Simulation summary

According to PBE0-D3(BJ) on r2SCAN+rVV10 geometries, the reaction Si-O + H2 → Si-H + H-O of one molecule with one Si-O bond in a-Al<sub>2</sub>SiO<sub>5</sub> (on average for 3 bonds taken as representative) (remark: barely checked against measurements; a learned potential made the glass; probably about 0.2 eV too low, to judge by coupled cluster on molecules; the search is unsure in glasses with a metal; at some sites the attacked bond doesn't fully break) has a TS energy (relative to the isolated molecule and bare glass) of 2.62 eV and an activation barrier ΔE‡ referenced to the molecule's most stable precursor state at the bond of 2.61 eV. According to harmonic transition-state theory on optB88-vdW//rev-vdW-DF2, the reaction Al(hfac)Cl* → AlCl* + hfac* on Al/Cu-terminated θ-CuAl2(101) (hfac: hexafluoroacetylacetonate) (remark: the same calculation in rev-vdW-DF2 missed its lab check on barriers; the surface itself rearranges; the saddle has no imaginary mode on a rigid slab) has a log10 of the reverse rate coefficient in s⁻¹ per surface site at 300 °C, for unit coverages of the reacting species of 8.3. According to r2SCAN-D4/SMD//B3LYP-D4, the Si(NH<sub>2</sub>)<sub>2</sub>(OH)-NHSiH<sub>3</sub> + H<sub>3</sub>PO<sub>4</sub> reaction in water (Si–N bond breaking, silicon nitride cluster model) (A-type (associative) path, +1 explicit H2O, 1 M etchant) (remark: this method missed its lab check) has a Gibbs free energy of the product complex relative to the separated reactants at 25 °C of -64.9 kJ mol⁻¹. According to PBEsol, a single Co adatom on Cu(111) with Co in a quarter of its top layer (remark: not checked against measurements; the added element's arrangement is assumed) has a hopping barrier along the easiest diffusion direction of 0.811 eV and an energy barrier for the exchange mechanism with a surface atom of 1.379 eV. At the rev-vdW-DF2 level, a H adatom on bare NiAl(110) (remark: the same calculation in r2SCAN+rVV10 missed its lab check on barriers) shows a hopping barrier along the easiest diffusion direction of 0.202 eV and a surface migration energy by the hopping mechanism, second easiest direction of 0.699 eV. At the HSE06 ΔSCF on r2SCAN+rVV10 geometries level, an Al atom (bonded to H and 2 C, and to O of the surface) of intact adsorbed AlHMe2 on non-crystalline HfO<sub>2</sub> carrying 6.7 OH per nm² of surface (adsorbate coverage of 0.84 per nm²) (remark: not checked against measurements; one small patch, and a learned potential made the glass) shows a core-level Al 2p3/2 binding-energy shift (relative to Al bonded to H and 2 C in gaseous AlHMe2) of -2.79 eV. According to PBEsol, the band of the rock of NH2 bonded to Si (the 3rd highest in wavenumber of 3 such; one mode per cell) at the reacting site after the step N-H* + Hf(NMe2)4 → N-Hf(NMe2)3* + HNMe2 on β-Si<sub>3</sub>N<sub>4</sub>(0001) surface terminated with 6.0 NH<sub>2</sub> and 6.0 NH per nm² (A<sub>cell</sub> = 1.5 nm²) (remark: not checked against measurements; the product may have lower forms; rough, from few k-points) has an in-plane infrared intensity I<sub>x</sub> + I<sub>y</sub> per cell of 180 km/mol. At the DD-r2SCAN level, a Mg dopant on a Ga site neighboring a Be dopant on a Ga site in wurtzite GaN (N↑ − N↓ equivalent to 0 μB at q = 0 and 1 μB at q = -1) (remark: one charge is never the lowest (negative U); the spin is unsure; one vibration describes it poorly; from an extrapolated curve; such values missed their lab check) shows a S (q = 0, from the q = -1 geometry) of 12. At the G0W0@ωB97X-D3(BJ)//ωB97X-D3(BJ) level, gaseous Si(iPr)4 (name: tetraisopropylsilane) shows a negative of the energy of occupied level 1 relative to vacuum, counted from the highest, degenerate levels grouped of 9.5 eV, a negative of the energy of occupied level 2 relative to vacuum, counted from the highest, degenerate levels grouped of 11.8 eV, a negative of the energy of occupied level 3 relative to vacuum, counted from the highest, degenerate levels grouped of 12.1 eV, a negative of the energy of occupied level 4 relative to vacuum, counted from the highest, degenerate levels grouped of 12.4 eV, a negative of the energy of occupied level 5 relative to vacuum, counted from the highest, degenerate levels grouped of 13.1 eV and a negative of the energy of occupied level 6 relative to vacuum, counted from the highest, degenerate levels grouped of 13.5 eV. According to r2SCAN+rVV10, the etch step (*O)3Si(CH3) + HF(g) + NH3(g) → (*O)3SiF + CH4(g) + NH3(g) (HF replacing CH3, with NH3 as the proton's relay) on (101) face of α-cristobalite SiO<sub>2</sub> carrying 4.9 Si-CH<sub>3</sub> per nm² (1.63 nm² slab model) (remark: not checked against measurements) has a pre-reaction coadsorption energy of the two molecules (negative values indicate binding) of -1.02 eV, a ΔE (separated reactants → separated products) of -1.66 eV, a reaction energy ΔE<sub>r</sub> (free reactants to adsorbed products, desorption excluded) of -2.08 eV and an energy change on desorption of both gaseous product molecules of 0.42 eV. According to r2SCAN, an O atom (bonded to 2 In and 2 Zn; 3.92 Å from the defect) at an O vacancy with one H 3.8 Å away (charge -1; as H on metal; the missing O was bonded to 1 In, 1 Ga and 2 Zn; the metals nearest to the vacant site are Zn at 1.6 Å, In at 1.6 Å, Zn at 2.1 Å, Zn at 2.4 Å and Ga at 2.9 Å) in amorphous In-Ga-Zn oxide (In:Ga:Zn = 1:1:4) (remark: not checked against measurements; a learned potential made the glass; it may ionize in a larger cell; metals trap two of the electrons, and in HSE06 such forms are almost never as stable as charge +1; without the cell's charged background, about 0.2 eV higher per unit of positive charge; with the core hole its sign may differ) has an initial-state O 1s core-level binding energy shift relative to the O average in the defect-free film of -0.37 eV and a change in the atom's initial-state O 1s binding energy on introducing the defect of -0.01 eV. According to r2SCAN+rVV10//rev-vdW-DF2, CH<sub>3</sub>CH<sub>2</sub>CH<sub>2</sub>N(CH<sub>3</sub>)CH<sub>3</sub> adsorbed on the (10-11) facet of Ni<sub>2</sub>Al<sub>3</sub> with Al as the terminating layer (remark: the same calculation in rev-vdW-DF2 missed its lab check on binding energies) has a harmonic free energy of adsorption at 10 Pa and 200 °C of 0.14 eV, a harmonic free energy of adsorption at 10 Pa and 300 °C of 0.41 eV and a harmonic free energy of adsorption at 10 Pa and 400 °C of 0.68 eV. According to B3LYP-D4/C-PCM, TS1 for aqueous HCl cleavage of the Mo-N bond in MoO<sub>2</sub>(OH)-NHMoO<sub>2</sub>OH, a cluster for the oxidised Mo nitride surface (3 further explicit waters, etchant at 1 mol/L, its parts already together, a path on which the metal first binds the new group; at this point: Mo-Cl forms) has a Mo–N distance to the leaving group of 2.050 Å, an abs(ν<sub>imag</sub>) of 45 cm^-1, a bond-forming Mo–Cl distance of 3.696 Å and an angle θ between the incipient bond and the bond to the leaving group (LG) of 79 deg. According to G0W0@ωB97X-D3(BJ)//ωB97X-D3(BJ), gaseous W(C2H4)(CO)5 (name: pentacarbonyl(ethylene)tungsten) (remark: not checked against measurements) has a negative of the energy of occupied level 1 relative to vacuum, counted from the highest, degenerate levels grouped of 7.7 eV, a negative of the energy of occupied level 2 relative to vacuum, counted from the highest, degenerate levels grouped of 8.0 eV, a negative of the energy of occupied level 3 relative to vacuum, counted from the highest, degenerate levels grouped of 8.3 eV, a negative of the energy of occupied level 4 relative to vacuum, counted from the highest, degenerate levels grouped of 11.0 eV, a negative of the energy of occupied level 5 relative to vacuum, counted from the highest, degenerate levels grouped of 13.4 eV and a negative of the energy of occupied level 6 relative to vacuum, counted from the highest, degenerate levels grouped of 13.8 eV. According to r2SCAN+rVV10, the reaction In-O + NH3 → In-NH2 + H-O of one molecule with one In-O bond in a-In<sub>2</sub>O<sub>3</sub> (at one 2.15 Å In–O bond chosen for a low-energy product, with the attacked In bonded to 6 O and the leaving O bonded to 4 In at 95°, 103° and 124° to the bond) (remark: barely checked against measurements; a learned potential made the glass; other bonds change too; probably about 0.2 eV too low, to judge by coupled cluster on molecules; the search is unsure in glasses with a metal; leaves out any barrier to the bond's final parting) has a TS energy (relative to the isolated molecule and bare glass) of 1.70 eV and an activation barrier ΔE‡ referenced to the molecule's most stable precursor state at the bond of 0.86 eV. At the PBEsol on HSE06 geometries level, Al on Si's site next to Si on C's site in 4H-SiC (P63mc) (4H polytype, charge 0, spin 1/2, on the quasi-cubic site of C and the quasi-cubic site of Si, about C3v symmetry, nucleus: Si with 4 C at 1.87 to 1.92 Å, 4.73 Å from the atom with the most spin, mean of 3 alike) (remark: the isotropic part lacks core polarization) shows an isotropic hyperfine interaction with the ²⁹Si nucleus of -10.8 MHz and a silicon-29 dipolar hyperfine coupling constant (A∥ − A<sub>iso</sub>)/2 of -2.59 MHz.